First-principles data

Q: What does r²SCAN give for La4Ge2As in #122?
A: The Bader volume averaged over La sites is 24.8 Å³, the Bader volume averaged over Ge sites is 35.1 Å³ and the Bader volume averaged over As sites is 34.2 Å³.

Task: estimate the r²SCAN+rVV10 result for Y8Si3PTe3 in #166.
Answer: number of electrons in occupied 4d states per Y atom 2.0, number of electrons in occupied 3p states per Si atom 3.3, centre of gravity of the occupied Si 3p states with respect to the Fermi energy -1.68 eV, number of electrons in occupied 3p states per P atom 4.0, centre of gravity of the occupied P 3p states with respect to the Fermi energy -2.95 eV and number of electrons in occupied 5s states per Te atom 1.6

Task: estimate the r²SCAN result for GdMnB4 in Pbam.
Answer: ħω_p 2.22 eV, root-mean-square Fermi velocity 3.03 ×10⁵ m/s, resistivity–mean free path product (ρλ) 33.0 ×10⁻¹⁶ Ω m², lowest plasma frequency ω_p 1.92 eV, plasma frequency along the direction where it is highest 2.66 eV and electrical resistivity times electron mean free path (ρ·λ) for transport along the best axis 26.6 ×10⁻¹⁶ Ω m²

Task: estimate the r²SCAN result for ZnV2Se4 in I41/amd.
Answer: enthalpy of formation -0.92 eV atom⁻¹

Task: estimate the r²SCAN result for calcium gallium sulfide in #66.
Answer: density of states effective mass for electrons 0.60 m_0, effective density of states at the conduction band edge at 300 K 1.2e+19 per cm³, energy separation between the two lowest conduction bands 0.69 eV, effective mass of a hole (m*_h) 0.85 m_0, m_dh* 1.9 m_0 and hole effective density of states (Nv) at 300 K 6.5e+19 per cm³

Q: What does r²SCAN+U give for NiIrF6 in #163?
A: The volume is 11.9 Å³ per atom.

Q: What does r²SCAN+rVV10 give for Sr2CaAl2Sb4 in C2/m?
A: The real permittivity ε′ at 633 nm is 15 and the imaginary part of the dielectric function at 633 nm is 8.5.

Task: estimate the r²SCAN result for LaY3Pt8 in P3m1.
Answer: L* value 79, CIELAB a* (+ red, − green) -1, CIE b* 1 and CIELAB chroma 1